crystal, system, functional, remark, result
bare Mo(110), "reaction MoF6 → MoF6* (between the inhibitors) at a full inhibitor layer of butanal (bound by butanal → C4H7O* + ½ H2; 5.9 per nm²), less one molecule per cell,, 1.54 nm² cell", optB88-vdW//r²SCAN+rVV10, not checked against measurements; the top may be a constrained point on the way into the layer, apparent barrier (transition state vs. separated reactants) -0.99 eV
bare TiN(100), "reaction AlH3(NMe3) → AlH3* + NMe3* (AlH3(NMe3) = trihydrido(trimethylamine)aluminium) at a full inhibitor layer of butanethiol (bound by BuSH → C4H9S* + ½ H2; 5.6 per nm²), 1.78 nm² cell", optB88-vdW//r²SCAN+rVV10, "not checked against measurements; from a constrained structure, not a true saddle; the inhibitors move aside, over an unknown barrier; the reference layer relaxed to a lower form", "apparent barrier (transition state vs. separated reactants) 4.39 eV; activation barrier from the adsorbed state 4.79 eV; ETS(inhibited) − ETS(uninhibited), each at its best site 5.80 eV"
non-crystalline SiO2 with 4.1 surface OH groups per square nanometer, "reaction CoCp(CO)2 → Co(C5H5)(CO)* + CO (CoCp(CO)2 = dicarbonyl(cyclopentadienyl)cobalt) at a full inhibitor layer of (dimethylamino)trimethylsilane (bound by SiMe3(NMe2) + H* → SiC3H9* + C2H7N; 2.8 per nm²), less one molecule per cell,, 1.45 nm² cell, gas at 10 Pa", transition-state theory on optB88-vdW//r²SCAN+rVV10, not checked against measurements; no saddle was found; one patch of a glass that a learned potential made; the products lie above the transition state; the slab has a lower form; with estimated vibrations, "lg(r_net / s⁻¹) per site, competing pathways excluded, T = 150 °C -16.2; lg(r_net / s⁻¹) per site, competing pathways excluded, T = 250 °C -13.0; lg(r_net / s⁻¹) per site, competing pathways excluded, T = 350 °C -10.9"
bare ruthenium(0001), "tricarbonyl(trimethylenemethane)ruthenium adsorbed on a full inhibitor layer of p-toluidine (bound by toluidine → C7H8N* + ½ H2; 1.9 per nm²), less one molecule per cell,, 1.57 nm² cell, gas at 10 Pa", transition-state theory on r²SCAN+rVV10, not checked against measurements; with estimated vibrations, "log10 θeq of the intact molecule at 250 °C, neglecting reactions 0.0"
bare Cu(111), "reaction Co(CO)3(NO) → Co(CO)2(NO)* + CO* at a full inhibitor layer of butanethiol (bound by BuSH → C4H9S* + ½ H2; 6.1 per nm²), 1.48 nm² cell", r²SCAN+rVV10, "not checked against measurements; from a constrained structure, not a true saddle; the inhibitors move aside, over an unknown barrier", "apparent barrier (transition state vs. separated reactants) 3.25 eV; activation barrier from the adsorbed state 3.57 eV; ETS(inhibited) − ETS(uninhibited), each at its best site 4.16 eV"
bare W(110), "reaction C6H5* + H2 → C6H6 + H* at a full inhibitor layer of C6H6 (bound by C6H6 → C6H5* + ½ H2; 2.7 per nm²), 1.48 nm² cell", r²SCAN+rVV10, this method missed its lab check on layers' densities and losses; a lower path may exist; the saddle may be that of another motion, activation barrier from the adsorbed state 0.51 eV; apparent barrier (transition state vs. separated reactants) 0.43 eV; maximum activation energy from any minimum along the reaction path 1.08 eV
"chlorinated monoclinic HfO2(-111), with 2.3 terminal Cl and 6.9 bridging Cl per nm²", "(cyclopentadienyl)tris(dimethylamido)hafnium adsorbed, 1.31 nm² cell, gas at 10 Pa", transition-state theory on r²SCAN+rVV10, not checked against measurements; includes the strain of a crowded layer, "log10 θeq of the intact molecule at 250 °C, neglecting reactions -8.8"